First-principles data

Formula	Symmetry	System	Theory	Remark	Result
dissociation of adsorbed MoI4 into adsorbed MoI3 and I on B-precovered Mo(110) (23.2 B atoms per nm²)	-	surface cell area 1.12 nm²	optB88-vdW//rev-vdW-DF2	the same calculation in rev-vdW-DF2 missed its lab check on clean surfaces' barriers; the saddle is mainly another motion than the bond's breaking	barrier height from the adsorbed reactant to the transition state 0.08 eV; E_a,app (from the gas-phase reactant) -3.91 eV
vapor-phase SiCl2 insertion into a bond of VCl4 producing V(SiCl3)Cl3	-	-	ωB97X-D3(BJ)	-	q(V) (Hirshfeld, product) 0.27 e; q(Si) (Hirshfeld, product) 0.24 e
hydroxylated m-HfO2(-111) slab carrying 2.3 terminal OH and 2.3 bridging OH groups per square nanometre	-	reaction O-H* + ZnMe2 → O-ZnMe* + CH4 (first ligand exchange), 1.31 nm² supercell	r²SCAN+rVV10	not checked against measurements; includes a rearrangement of the surface; the reference surface relaxed to a lower form	ΔE_ads of the pre-reaction complex (negative when bound) -1.38 eV
TiC	Fm-3m	Ta on Ti's site, rich limits set by the pure elements or spontaneous vacancies, ignoring other compounds	PBEsol on r²SCAN geometries	not checked against measurements	Ta impurity formation energy in the Ti-rich limit, referenced to bulk Ta -1.28 eV; Ta impurity formation energy in the C-rich limit, referenced to bulk Ta -1.95 eV
pentatitanium trisilicide	P63/mcm	beryllium at an interstitial site	DFT (r2SCAN)	-	local magnetic moment on Be 0.01 Bohr magnetons; relaxation volume 7.2 Å^3; d_min(Be-Ti) 2.35 Å
amorphous multicomponent oxide with In, Ga and Zn cations in a mole ratio of 1:2:1	-	O atom (bonded to 2 Ga and 1 Zn; 2.77 Å from the defect) at an O vacancy holding two H (charge 0; as two H on metals; the missing O was bonded to 1 In, 1 Ga and 1 Zn; nearest metals Zn at 1.8 Å, Ga at 2.1 Å, In at 2.6 Å, Ga at 3.1 Å and Ga at 3.2 Å)	DFT (r2SCAN)	such values missed their lab check; a learned potential made the glass	nuclear quadrupole coupling constant C_Q of ¹⁷O 5.19 MHz; asymmetry η_Q of the quadrupole coupling tensor 0.40
Hf0.5Zr0.5O2 with the monoclinic P21/c structure, Lu acceptors on 6.25% of the cation sublattice, O-site vacancies (1.56%) providing charge compensation	-	in-plane lattice fixed to the polar phase's (001) plane at +2% biaxial strain, most stable orientation of this phase, one Hf15Zr15Lu2O63 special quasirandom structure	DFT-LDA	not checked against measurements	relative energy with respect to the ferroelectric Pca2_1 film -70.3 meV per formula unit
TS(WO2Cl2 + SiH2Cl2 → WO2(SiHCl2)Cl + HCl, gas-phase silylation)	-	singlet-state reaction	ωB97X-D3(BJ)	-	r(W–Cl) for the bond being broken 2.59 Å; Mayer bond order for the W-Cl bond being cleaved 0.50; r(H–Si) for the bond being broken 1.99 Å; Mayer bond order for the H-Si bond being cleaved 0.20; incipient W–Si bond distance 2.67 Å; Mayer's bond order for the nascent tungsten-silicon bond 0.64
tantalum mononitride	P-62m	substitutional calcium on the tantalum site, lowest-energy inequivalent site, rich limits bounded by the elemental phases or spontaneous vacancy formation, competing compounds not considered	DFT (r2SCAN)	not checked against measurements; may not be converged with the cell's size	Ca impurity formation energy in the Ta-rich limit, referenced to bulk Ca 0.52 eV; Ca impurity formation energy in the N-rich limit, referenced to bulk Ca -2.18 eV
amorphous multicomponent oxide with In, Ga and Zn cations in a mole ratio of 1:4:1	-	O atom (bonded to 1 In and 2 Ga; 3.09 Å from the defect) at an O vacancy (charge +2; the missing O was bonded to 3 Ga; nearest metals Ga at 1.6 Å, Ga at 2.3 Å, Ga at 3.0 Å, Ga at 3.2 Å and Ga at 3.3 Å)	HSE06 on r²SCAN geometries	such values missed their lab check; a learned potential made the glass; includes a lasting rearrangement of the glass	nuclear quadrupole coupling constant C_Q of ¹⁷O 3.84 MHz
hexagonal La2O3	P-3m1	Y on La's site next to Zr on La's site, charge -1, atom: Y with 6 O at 2.21 to 2.45 Å, part of the defect	r²SCAN ΔSCF	such values missed their lab check, which had only other elements	Y 3d binding energy minus that of yttrium substituting for lanthanum in charge state 0 -0.53 eV; initial-state contribution to the Y 3d core-level shift relative to substitutional Y on the La site in charge state 0 -0.40 eV; final-state component of the Y 3d CLS (vs. Y_La with q = 0) -0.13 eV
rhodium monosilicide	P213	freestanding [110]-oriented nanowire, 0.44 nm in diameter,, 8 atoms per unit cell, composition Rh4Si4	DFT (r2SCAN)	partly reconstructed from the ideal cut; magnetic here, unlike the bulk, perhaps spuriously; another spin state competes; another spin state is nearly tied, and may conduct very differently	N(E_F) 0.554 states/(eV atom)
cubic yttrium(III) oxide	-	substitutional nitrogen on the oxygen site, spin-polarized, total moment 1 μB at charge state 0 and 0 μB at charge state -1	HISS + one-dimensional multiphonon theory with HSE06 coupling	the host also self-traps holes; other routes probably dominate; such values missed their lab check badly, and real capture can be far faster	hole capture cross-section σ_p at 300 K via direct multiphonon emission, defect charge q = -1 before capture 2.2e-23 cm²
gaseous SiCl3(OSiMe3)	-	name: trichloro(trimethylsiloxy)silane	G0W0@ωB97X-D3(BJ)//ωB97X-D3(BJ)	-	binding energy of occupied level 1 counted down from the HOMO, degenerate levels counted once 11.1 eV; binding energy of occupied level 2 counted down from the HOMO, degenerate levels counted once 11.8 eV; binding energy of occupied level 3 counted down from the HOMO, degenerate levels counted once 12.0 eV; binding energy of occupied level 4 counted down from the HOMO, degenerate levels counted once 12.8 eV; binding energy of occupied level 5 counted down from the HOMO, degenerate levels counted once 13.3 eV; binding energy of occupied level 6 counted down from the HOMO, degenerate levels counted once 14.0 eV
Al(C2H5)3* → Al(C2H5)2* + C2H5* step on a mixed Al/Rh-terminated RhAl(110) slab carrying 3.0 co-adsorbed PF3 per nm²	-	surface cell area 1.01 nm²	rev-vdW-DF2	the layer rearranges into a higher form than its reference, and a lower one may exist	stretched Al-C bond length in the TS geometry (bond breaking) 2.78 Å; ν_imag of the transition state (magnitude, slab frozen) 104 cm^-1; net adsorbate charge at the transition state from Bader analysis 0.35 e; ZPE(TS) − ZPE(reactant state) -0.03 eV
cubic BN (F-43m) with Ge on 1.56% of the N sites (1.3×10²¹ cm⁻³)	-	periodic array of neutral dopants, at the undoped r2SCAN lattice, site symmetry 3m, no spin-orbit coupling	LAK on r²SCAN geometries	not checked against measurements; another form is close in energy, and other methods may prefer it; other states lie between the host-like edges	calculated HOMO–LUMO gap of the doped supercell over the sampled k-points 0.659 eV
monoclinic ZrO2	P21/c	Sc on Zr's site next to Ta on Zr's site, charge +1, spin 1/2, about C1 symmetry, nucleus: Ta with 7 O at 1.94 to 2.22 Å, part of the defect, 4.83 Å from the atom with the most spin	PBEsol on HSE06 geometries	transition-metal guests' couplings missed their lab check; the isotropic part lacks core polarization	anisotropic hf constant b(¹⁸¹Ta) (defined by A∥ = a + 2b) 0.07 MHz
bare (111)-oriented Ir	-	band of the symmetric C-H stretch of CH3 bonded to Pt (3 modes per cell) at the reacting site after the step Pt(MeCp)Me3 → C9H15Pt* + H* (Pt(MeCp)Me3 dissociates at a C-H bond of the ring's methyl), cell area 1.0 nm²	DFT (PBEsol)	the product may have lower forms	average bond length for the stretching mode 1.102 Å
first intermediate in the aqueous cleavage of the Si-O bond of Si(OH)3-OSO2OH (a cluster model of SiO2 in sulfuric acid) by HO2⁻ (keeping its O-O bond)	-	3 further explicit waters, etchant at 1 mol/L, associative path; at this point: adduct	ωB97M-V/SMD//B3LYP-D4	-	Wiberg bond order (WBO) of the silicon–oxygen bond to the leaving group 0.55; central Si atomic charge (IAO) 1.87 e; IAO charge q(O) of the leaving atom -0.96 e
aqueous cleavage of the Si-N bond of Si(OSi(OH)3)(OH)2-NHSiH3 (a cluster model of nitride with silica on it) by F⁻ with NH4⁺	-	with 3 extra water molecules treated explicitly, 1 mol L⁻¹ preassembled etchant, via an associative pathway	ωB97M-V/C-PCM//B3LYP-D4	this method missed its lab check	relative Gibbs energy of the post-reaction complex (25 °C, separated reactants as zero) -15.6 kJ/mol
ordered Mg0.5Zn0.5O	Pmc21	substitutional sodium on the zinc site, chemically ordered alloy	hybrid DFT (HSE06)	a charge may not be stable; the host's gap may be too narrow; not checked against measurements	(+1/0) CTL above the VBM 0.08 eV; donor ionization energy (+1/0) 3.78 eV
amorphous In-Zn mixed oxide with a molar In-to-Zn ratio of 1:2	-	O atom (bonded to 2 In and 2 Zn; 3.94 Å from the defect) at interstitial H (charge -1; as a hydroxyl; nearest metals Zn at 2.5 Å, Zn at 2.6 Å, Zn at 2.6 Å, In at 2.7 Å and In at 2.7 Å)	DFT (r2SCAN)	not checked against measurements; a learned potential made the glass; it may ionize in a larger cell; metals trap two of the electrons, and in HSE06 such forms are almost never as stable as charge +1; includes a lasting rearrangement of the glass; without the cell's charged background, about 0.2 eV higher per unit of positive charge; with the core hole its sign may differ	initial-state O 1s binding energy relative to the average for oxygen in the defect-free film -0.06 eV; defect-induced initial-state shift in the O 1s binding energy of the same atom 0.17 eV
V_Ga near the interface of SiO2 with the (1-100) face of GaN	-	4.3 Å from interface 2 on the GaN side, site with 4 N neighbors	hybrid DFT (HSE06)	one site in one model; shallow levels aren't counted; the defect moves or rebonds away from this site	thermodynamically stable charge state for E_F at the GaN valence band maximum 3 e; stable charge state for the Fermi level at the GaN conduction band minimum -3 e
sapphire (aluminium oxide)	-	substitutional niobium on the aluminum site, charge 0, spin 1, about C3 symmetry, nucleus: Al with 6 O at 1.84 to 1.97 Å, 2.86 Å from the atom with the most spin, mean of 3 alike	hybrid DFT (HSE06)	the isotropic part lacks core polarization	²⁷Al isotropic hyperfine coupling constant 1.55 MHz; axial part b of the aluminum-27 hyperfine interaction (A∥ = A_iso + 2b) 0.70 MHz